First-principles data

When MoTa$_2$CN$_2$ (Ama2) is calculated with r²SCAN+rVV10, the calculated electronic band gap is 0.00 eV.
When K2Na2PbO4 (C2/m) is calculated with DFT (LDA), the formation energy from the elements is -1.56 eV per atom.
We ran DFT-r2SCAN on CuRu$_5$W$_2$ (Amm2) and found that its mass density is 14.07 g/cm³, its avg. NN distance r$_{NN}$ is 2.655 Å, its lattice parameter a is 4.320 Å, its length of lattice vector b is 5.470 Å, its cell parameter along the c axis is 9.353 Å and its average distance from the Cu site to its 12 nearest neighbors is 2.684 Å.
We ran SevenNet-l3i5 (machine-learned potential) on Ir$_2$RhNb (P4/mmm) (remark: without LO-TO splitting) and found that its ω$_{max}$(Γ) is 192 cm-1.
We ran PBEsol on HSE06 bands+SOC on Al$_2$BP$_3$ (I$\bar{4}$m2) (+4.5% shear strain between [110] and [001]) and found that its spherically averaged electron mobility μ$_n$ (300 K) is 479.3 cm²/(V s) and its one-third of the trace of the hole mobility tensor at 300 K is 334.2 cm²/(V s).
We ran DFT-PBEsol on Ca$_2$SeS$_2$ (C2/m) (remark: doubtful) and found that its ε(0) is 25.3.
When Nb$_5$TiC$_3$ (R3) is calculated with r²SCAN+SOC, the formation energy from the elements is -0.65 eV per atom.
We ran MACE-MPA-0 (machine-learned potential) on V3C2N (Immm) (+1.5% biaxial strain in the (001) plane, other dimensions held) and found that its lowest Γ-point phonon frequency excluding acoustic modes (imaginary reported as negative) is 50.91 cm-1.